Ti15CrAl16 (P4/mmm, #123) (u: 4.1, double counting: fixed, bands: pbesol, kelvin: 600) was studied in PBEsol+DMFT at 600 K with U = 4.1 eV and a fixed double counting, where its magnetic-ion character at the poorer band edge in DMFT, set to 0 if gapless or if a wide band determines the gap equals 0.00 %.

Within r2SCAN meta-GGA, Ta4Si (P4/mcc, #124) is found to have a formation energy of -0.05 eV/atom.

The (201) surface of CdPo (P42/mnm) was studied in r2SCAN meta-GGA (remark: perhaps lowered by a distortion), where its E_surf equals 0.18 J/m2.

Zn2ZrO4 (Cc) was studied in r2SCAN meta-GGA, where its density equals 5.73 g/cc, its formation energy ΔEcp relative to the most competing phases equals 53 meV per atom and its crystal binding energy relative to isolated atoms equals 5.34 eV/atom.

Within r2SCAN meta-GGA, SrY3HfN5 (Immm, #71) is found to have a formation energy of -1.80 eV/atom.

Within r2SCAN meta-GGA, Ru3Ge2 (P2_1/m, #11) is found to have a V/N of 13.7 Å³/atom.

Y12Fe2Ni2CuPb (Immm, #71) was studied in r2SCAN meta-GGA, where its formation energy equals -0.21 eV/atom.

ZnGa2S4 (Fd-3m, #227) was studied in r2SCAN meta-GGA, where its static relative permittivity equals 14.0.

FeCo8Ir3B4 (Pm, #6) was studied in r2SCAN meta-GGA, where its maximum on-site magnetic moment equals 2.88 Bohr magnetons, its magnetic polarization J equals 1.16 T, its modulus of the electron spin polarization P(EF) equals 64 % and its energy by which FM order is favored over the best competing order equals 10 meV per magnetic atom.

Within r2SCAN meta-GGA, Ca2Bi2(PO4)3Cl (Cm, #8) is found to have a rigidity modulus of 26 GPa and a Young's modulus of 67 GPa.

Within r2SCAN meta-GGA, NbRuIn2Sn3 (Pmmm, #47) is found to have a V/N of 22.7 Å³/atom.

Ti2VMoTe5 (I4mm, #107) was studied in r2SCAN+rVV10, where its formation energy equals -0.36 eV/atom.

Bi2MnSnS6 (Pnnm, #58) was studied in r2SCAN+rVV10, where its density equals 5.86 g/cc, its formation energy ΔEcp relative to the most competing phases equals 65 meV per atom, its crystal binding energy relative to isolated atoms equals 3.59 eV/atom and its total DOS at the Fermi energy equals 0.11 per eV per atom.

Cs3SrPtBi (Pmn2_1, #31) was studied in r2SCAN meta-GGA, where its magnetic moment equals 0.00 μB per atom.

Within r2SCAN+rVV10, SnNb2O5 (P2_1/c, #14) is found to have a V/N of 13.8 Å³/atom.

Ba3Sr6La6Al6Re4O35 (C2/m, #12) was studied in HSE06 hybrid DFT, where its theoretical min. direct gap equals 2.46 eV.

Within derived from the RPA on formation and cohesion (on r2SCAN's orbitals), WMoS8 (P1, #1) is found to have an E_form(RPA) normalised by the number of S atoms of -0.64 eV.

In(NH3)F3 (R3c, #161) was studied in r2SCAN meta-GGA, where its formation energy equals -1.63 eV/atom.

Within r2SCAN meta-GGA, Ni14Mn3Fe6Si7O40 (Cm, #8) is found to have a V/N of 9.7 Å³/atom.

VSbF8 (P-1, #2) was studied in r2SCAN+U, where its density equals 3.64 g/cc and its formation energy ΔEcp relative to the most competing phases equals -1 meV per atom.

Within r2SCAN meta-GGA, rutile-type CrO2 is found to have a density of 4.94 g/cc, a formation energy ΔEcp relative to the most competing phases of -25 meV per atom, a crystal binding energy relative to isolated atoms of 5.24 eV/atom and a total DOS at the Fermi energy of 0.14 per eV per atom. When it is measured, the density is 4.8 g/cm³ (powder) and the cohesive energy is 5.16 eV per atom.

Within r2SCAN+U, MnSi2B2O8 (P-1) (remark: the magnetic order is undecided) is found to have a maximum on-site magnetic moment of 4.24 Bohr magnetons, a magnetic polarization J of 0.45 T and an energy by which FM order is favored over the best competing order of 0.0 meV per magnetic atom.

Na4Sr4Ti3GeRu4O24 (P-43m) was studied in r2SCAN meta-GGA, where its formation energy equals -2.28 eV/atom.

Sb8Se3S9 (P-1, #2) was studied in r2SCAN+rVV10, where its formation energy equals -0.31 eV/atom.